First-principles data

The (100) surface of Mg4PdZn in C2/m (5.0 Å film) was studied in PBE, where its average nearest-neighbor distance ⟨d<sub>NN</sub>⟩ equals 2.793 Å, its height difference between the highest and lowest nuclei in the film equals 3.111 Å and its minimum interatomic distance equals 2.778 Å.
The S<sub>N</sub> defect (site 1 of 4) in alpha-Si<sub>3</sub>N<sub>4</sub> in P31c, trigonal (1 in every 16 substituted) was studied in vdW-DF-cx (remark: doubtful: it includes the strain energy of another functional's geometry), where its substitution energy E<sub>sub</sub> equals 5.64 eV.
Within PBEsol, the lithium tantalum niobium oxide Li<sub>2</sub>TaNbO<sub>6</sub> in R3, rhombohedral is found to have a V/N of 10.5 A^3/atom.
The P<sub>S</sub> defect (site 1 of 3) in MoTaS<sub>3</sub>Se in P3m1, trigonal (1 in every 12 substituted) was studied in PBE, where its near-Fermi-level density of states (DOS, window half-width ≈ 0.4 eV) equals 0.347 states/eV per atom.
Within PBEsol, F substituting for O (site 3 of 8) in Mg5Zn3O8 in R3m (4.17% F) is found to have a unit cell dimension a of 3.012 Å, a cell length c of 59.07 Å, an average distance from the impurity site to the 6 nearest atoms of 2.264 Å and a lattice volume change on a per-atom basis of 1.920 %.
A neutral O interstitial in CuAu-ordered GaAlN2 in P-4m2 (32-atom cell) was studied in PBEsol, where its theoretical widest gap in the density of states around E<sub>F</sub> equals 2.187 eV and its theoretical HOMO-LUMO gap equals 2.187 eV.
Within PBEsol, EuAg<sub>3</sub>Au<sub>2</sub> intermetallic in Cmmm, orthorhombic is found to have a net spin moment of 1.18 Bohr magnetons per atom.
P substituting for C (next to 2 Hf and 4 Ta) in HfTa3C4 in Pm-3m (1 in 16) was studied in r²SCAN, where its unit cell dimension a equals 4.543 Å, its average distance from the impurity site to the 6 nearest atoms equals 2.422 Å and its lattice volume change on a per-atom basis equals 2.857 %.
The (11-20) face of cadmium tin antimonide CdSnSb<sub>2</sub> in R3m, rhombohedral (4.6 Å thick film) was studied in PBEsol, where its EA equals 4.25 eV.
Within PBE, the (100) face of PtZnAl<sub>4</sub> intermetallic in I422, tetragonal (12.3 Å thick film) (remark: doubtful: it includes the strain energy of another functional's geometry) is found to have an E<sub>surf</sub> of 1.06 J/m².
The (0001) face of lithium silver phosphide Li<sub>2</sub>AgP in P6<sub>3</sub>/mmc, hexagonal (7.7 Å thick film) was studied in PBE (remark: doubtful: the gap is so narrow that the bands may be crossed or inverted), where its theoretical bandgap equals 0.11 eV.
Within PBEsol, a Sn<sub>2</sub>SeTe(11-20) slab in R-3m, rhombohedral (8.7 Å thick film) is found to have an ionization energy of 4.54 eV.
Within SevenNet-l3i5 (machine-learned potential), an alpha-quartz SiO<sub>2</sub>(0001) slab (9.1 Å thick film) is found to have an E<sub>surf</sub> of 2.19 J/m². Experiment gives SiO2 (quartz, P3121) a mean surface energy of 0.78 J/m² (powder).
the silver iron nickel oxide Ag<sub>2</sub>FeNi<sub>3</sub>O<sub>8</sub> in R-3m, rhombohedral was studied in PBEsol, where its net spin moment equals 0.03 Bohr magnetons per atom.
Zn incorporated on the B sublattice in Al1 As2 B1 in R3m (1/7 substitution) was studied in rSCAN (remark: doubtful: it includes the strain energy of another functional's geometry), where its substitution energy E<sub>sub</sub> equals -1.17 eV.
Sb substituting for S (site 5 of 6) in NbSnS3Se in Cm (1 in 18) was studied in r2SCAN+D3(BJ), where its unit cell dimension a equals 13.16 Å, its b lattice parameter equals 3.584 Å, its cell length c equals 13.60 Å, its average distance from the impurity site to its closest neighbour equals 2.474 Å and its lattice volume change on a per-atom basis equals 2.184 %.